Computed values

We ran DFT-PBEsol on Sc4Ag2ZnGa [R-3m] and found that its enthalpy of formation is -0.41 eV atom⁻¹. When Pb5S4Te [Immm] is calculated with DFT-r2SCAN, the enthalpy of formation is -0.62 eV atom⁻¹. When LiBi3O4At2 [Amm2] is calculated with DFT-r2SCAN, the enthalpy of formation is -1.33 eV atom⁻¹. When LaY3Ag2 [P4/mmm] is calculated with DFT-PBEsol, the enthalpy of formation is -0.22 eV atom⁻¹. When NbV4W5 [P4/mmm] is calculated with DFT-HSE06 (remark: doubtful: it includes the strain energy of another functional's geometry), the enthalpy of formation is -0.06 eV atom⁻¹. When SrTa4O11 [P6322] is calculated with r2SCAN+rVV10, the enthalpy of formation is -3.26 eV atom⁻¹. When Rh8Sn [I4/mmm] is calculated with PET-OMat-S (machine-learned potential), the enthalpy of formation is -0.07 eV atom⁻¹. We ran SG4 on Sc3AsS [P2_1/m] and found that its enthalpy of formation is -1.37 eV atom⁻¹. When Ta3Mo [C2/m] is calculated with DFT-r2SCAN, the enthalpy of formation is -0.10 eV atom⁻¹. When Hf5Zn [P4/mmm] is calculated with r2SCAN-L (remark: doubtful: it includes the strain energy of another functional's geometry), the enthalpy of formation is -0.05 eV atom⁻¹. When Sb2SeTe2 [P-1] is calculated with MS1 (remark: doubtful: it includes the strain energy of another functional's geometry), the enthalpy of formation is -0.14 eV atom⁻¹. We ran DFT-r2SCAN on SrNiGeN [P4/nmm] and found that its enthalpy of formation is -0.68 eV atom⁻¹.